{"formula": "ordered HfTa0.5Nb0.5Si0.5Ge0.5", "sg": "C2/c, #15", "xc": "PET-OMat-S (machine-learned potential)", "G_VRH [GPa]": 72.17, "modulus of elasticity (Hill average) [GPa]": 187.7, "highest zone-center phonon frequency of the computed cell [cm⁻¹]": 345.2, "E_mix (ref. Hf2TaNbGe2 and Hf2TaNbSi2, both Immm) [meV/atom]": 2.098, "νH": 0.300, "vL (polycrystal) [km s⁻¹]": 4.771}
{"formula": "ordered Zn0.5Hg0.5Se", "sg": "Cm, #8", "case": "uniaxial strain ∥ [001]: -1%", "xc": "MACE-MPA-0 (machine-learned potential)", "remark": "without LO-TO splitting", "highest-frequency Γ mode without LO–TO splitting [cm⁻¹]": 193}
{"formula": "2H-niobium diselenide", "case": "biaxial ε∥ = +1.5%, (0001) plane", "xc": "HSE06+D3(BJ)", "calculated bandgap [eV]": 0.00, "experiment": "unstrained NbSe2 (P63/mmc): band gap = 0 eV (a metal, no gap)"}
{"formula": "KBa2SbO5", "sg": "Immm", "xc": "r²SCAN", "remark": "without LO-TO splitting", "highest-frequency Γ mode without LO–TO splitting [cm⁻¹]": 618}